{"formula": "SrRu2As2", "sg": "I4/mmm", "xc": "r2SCAN", "formation energy [eV per atom]": -0.8}
{"formula": "orthorhombic Ge1 Mn1 O4 Zn1", "sg": "Pnma", "xc": "r²SCAN+U", "formation energy [eV per atom]": -1.9}
{"formula": "orthorhombic Hf1 O4 Sn1", "sg": "Cmmm", "xc": "r2SCAN", "formation energy [eV per atom]": -2.8}
{"formula": "B2 lead monoselenide", "xc": "r²SCAN+rVV10", "formation energy [eV per atom]": -0.4, "observed": "PbSe (Fm-3m): formation enthalpy -102.9 kJ/mol, or -0.5332 eV/atom (298 K)"}
{"formula": "rhombohedral Ba1 Ir2 O6", "sg": "R3", "xc": "r2SCAN", "formation energy [eV per atom]": -1.4}
{"formula": "Ba4La2RuSbO12", "sg": "C2/m", "xc": "r2SCAN", "formation energy [eV per atom]": -2.8}
{"formula": "Sr2MgWO6", "sg": "Fm-3m", "xc": "r2SCAN", "formation energy [eV per atom]": -3.0}
{"formula": "rhombohedral Mg1 Mn1 O6 Ti2", "sg": "R3", "xc": "r²SCAN+U", "formation energy [eV per atom]": -3.0}
{"formula": "tetragonal Cu2 Mg1 S4 Si1", "sg": "I-42m", "xc": "r2SCAN", "formation energy [eV per atom]": -0.8}
{"formula": "pyrite-type zinc disulfide", "xc": "r2SCAN", "formation energy [eV per atom]": -0.5}
{"formula": "hexagonal Na1 S7 Si1 Sm3", "sg": "P6₃", "xc": "r2SCAN", "formation energy [eV per atom]": -1.9}
{"formula": "rhombohedral Co10 Ge3 O16", "sg": "R-3m", "xc": "r²SCAN+U", "formation energy [eV per atom]": -1.5}
{"formula": "trigonal Ba1 Ir1 O6 Ru1", "sg": "P312", "xc": "r2SCAN", "formation energy [eV per atom]": -1.5}
{"formula": "rhombohedral Ba4 S1 Se3", "sg": "R-3m", "xc": "r²SCAN+rVV10", "formation energy [eV per atom]": -2.4}
{"formula": "double perovskite cesium sodium indium chloride", "xc": "r²SCAN+rVV10", "formation energy [eV per atom]": -2.0}
{"formula": "monoclinic As2 Fe1 O6", "sg": "C2/m", "xc": "r²SCAN+U", "formation energy [eV per atom]": -1.5}